HSE06 hybrid DFT run on Zn5MgSe6 (space group P3m1) finished: calculated lowest direct bandgap = 2.554 eV
HSE06 hybrid DFT run on Ag2ZnSiS2Se2 (space group Fmm2) finished: calculated lowest direct bandgap = 1.735 eV